Simulation summary

O vacancy near the interface of m-HfO2(001) on a-SiO2, 5.9 Å into the monoclinic HfO2 from interface 1, total charge 0, reaction: among the atoms of the O vacancy + H2, a step that breaks Hf-H, Hf-H and Hf-H and forms Hf-H and Hf-H by r²SCAN+rVV10 + transition-state theory with a kT/h prefactor (remark: one path at one site in one model; a more direct path may be much lower; not checked against measurements) → log₁₀ of the forward reaction rate (s⁻¹) including zero-point energy at 125 °C 10.3, log₁₀ of the forward reaction rate (s⁻¹) including zero-point energy at 400 °C 11.6
O vacancy in the near-interface region of amorphous Al2O3 on (001)-oriented bixbyite In2O3, 0.1 Å into the bixbyite In2O3 from interface 2, total charge +1, reaction: H in the O vacancy → the vacancy + H on a nearby anion by HSE06 + transition-state theory with a kT/h prefactor (remark: one path at one site in one model; may include a change elsewhere in the stack; not checked against measurements) → log₁₀ of the forward reaction rate (s⁻¹) including zero-point energy at 125 °C -5.0, log₁₀ of the forward reaction rate (s⁻¹) including zero-point energy at 400 °C 2.6, log10 of the ZPE-corrected reverse rate constant in s⁻¹ at 125 °C -9.6, log10 of the ZPE-corrected reverse rate constant in s⁻¹ at 400 °C -0.2
•N≡Si2Ga center near the Si3N4 interface with polar GaN surfaces, 1.3 Å into the amorphous Si3N4 from interface 1, the Ga face, (0001), of GaN against Si3N4, total charge 0, reaction: N-H + H′2 → N-H′ + HH′ by RPBE + transition-state theory with a kT/h prefactor (remark: one path at one site in one model; an end point may not be fully relaxed; more than one step, with one saddle converged; not checked against measurements) → log₁₀ of the forward reaction rate (s⁻¹) including zero-point energy at 125 °C -1.0, log₁₀ of the forward reaction rate (s⁻¹) including zero-point energy at 400 °C 4.9
near-interface N dangling bond back-bonded to three Ga atoms in Al2O3/GaN(0001), 1.1 Å into the GaN from interface 2, the N face, (000-1), of GaN against Al2O3, total charge 0, reaction: among the atoms of N• + H2, a step that breaks N-H and forms N-H by RPBE + transition-state theory with a kT/h prefactor (remark: one path at one site in one model; a more direct path may be much lower; not checked against measurements) → log₁₀ of the forward reaction rate (s⁻¹) including zero-point energy at 125 °C 6.2, log₁₀ of the forward reaction rate (s⁻¹) including zero-point energy at 400 °C 9.2, log10 of the ZPE-corrected reverse rate constant in s⁻¹ at 125 °C 6.2, log10 of the ZPE-corrected reverse rate constant in s⁻¹ at 400 °C 9.2